{"compound": "Ni3Mn", "space_group": "No. 47", "method": "r2SCAN", "manganese electric field gradient (Vzz) [×10²¹ V/m²]": 0.74, "EFG asymmetry parameter η at the Mn site": 0.55, "magnitude of e²qQ/h at the Mn site [MHz]": 5.87, "frequency of the uppermost Mn NQR line [MHz]": 1.67}
{"compound": "Co3Mg2", "space_group": "No. 12", "method": "r2SCAN", "Bader volume averaged over Mg sites [Å^3]": 6.2, "Bader volume averaged over Co sites [Å^3]": 18.8}
{"compound": "Pu2K4Br9", "space_group": "No. 165", "method": "r²SCAN+U", "Pu spin moment magnitude (with SOC) [μB]": 5.04, "total spin magnetic moment with spin-orbit coupling [μB per formula unit]": 10.74}
{"compound": "NiAs-type IrSn", "space_group": "P63/mmc", "method": "r2SCAN", "width of the hyperbolic frequency range [eV]": 0.00, "⟨ε2^inter⟩ (800–2500 nm)": 17}
{"compound": "Pd2P", "space_group": "Pnma", "method": "r2SCAN", "phosphorus electric field gradient (Vzz) [×10²¹ V/m²]": -2.12, "EFG asymmetry parameter η at the P site": 0.07}
{"compound": "TlPb2AcBr8", "space_group": "P2/m", "method": "r²SCAN+rVV10", "mean net atomic charge of Tl from Bader analysis [e]": 0.69, "mean net atomic charge of Pb from Bader analysis [e]": 1.23, "mean net atomic charge of Ac from Bader analysis [e]": 2.18, "mean net atomic charge of Br from Bader analysis [e]": -0.67}
{"compound": "La14Co3Pt6", "space_group": "P3m1", "method": "r2SCAN", "number of electrons in occupied 5d states per La atom": 2.2, "occupied La 5d band center relative to the Fermi level [eV]": -1.90, "number of electrons in occupied 4f states per La atom": 0.2, "occupied La 4f band center relative to the Fermi level [eV]": -1.86, "number of electrons in occupied 3d states per Co atom": 8.0, "occupied Co 3d band center relative to the Fermi level [eV]": -1.51}
{"compound": "K2LiCoCl6", "space_group": "P-3m1", "method": "r²SCAN+U+rVV10", "energy offset between the first and second valence bands [eV]": 0.19}
{"compound": "Nb3Mo3B4", "space_group": "Amm2", "method": "r2SCAN", "remark": "metallic, and in good metals electrons carry most of the heat", "Pugh's ratio B/G": 1.45, "longitudinal wave speed cL [km s⁻¹]": 8.02, "vt [km s⁻¹]": 4.80, "Debye sound velocity vD [km s⁻¹]": 5.32, "Debye temperature (ΘD) [K]": 691, "minimum phonon thermal conductivity [W/mK]": 1.9}
{"compound": "MnTaMoO6", "space_group": "P42nm", "method": "r²SCAN+U shifted to the HSE06 gap", "n⊥c (λ = 589 nm)": 3.55, "index of refraction along c at a wavelength of 589 nm": 2.55}
{"compound": "ordered Sn2Sb0.5As2.5", "space_group": "No. 139", "method": "r2SCAN", "Sn 5s partial density of states at the Fermi level per eV per Sn atom": 0.14, "Sn 5p partial density of states at the Fermi level per eV per Sn atom": 0.21, "Sb 5s partial density of states at the Fermi level per eV per Sb atom": 0.076, "Sb 5p partial density of states at the Fermi level per eV per Sb atom": 0.33, "As 4s partial density of states at the Fermi level per eV per As atom": 0.028, "As 4p partial density of states at the Fermi level per eV per As atom": 0.29}
{"compound": "Eu5Si3H", "space_group": "No. 97", "method": "r2SCAN", "incompressibility [GPa]": 43}
{"compound": "InAuNd", "space_group": "No. 189", "method": "r2SCAN", "remark": "metallic, and in good metals electrons carry most of the heat", "electronic contribution to the thermal conductivity at 300 K (Wiedemann–Franz law) [W/mK]": 16, "Pugh's ratio B/G": 2.92, "longitudinal wave speed cL [km s⁻¹]": 3.47, "vt [km s⁻¹]": 1.68, "Debye sound velocity vD [km s⁻¹]": 1.89, "Debye temperature (ΘD) [K]": 194, "minimum phonon thermal conductivity [W/mK]": 0.45}
{"compound": "Bi2In2Ca", "space_group": "No. 63", "method": "r²SCAN+rVV10", "formation enthalpy [eV atom⁻¹]": -0.34}
{"compound": "PtKCsS2", "space_group": "No. 44", "method": "r²SCAN+rVV10", "energy offset between the first and second valence bands [eV]": 1.08}
{"compound": "C18H34CoN4O14", "space_group": "P-1", "method": "r²SCAN+rVV10", "magnetic moment at the Co site [μB]": 2.58}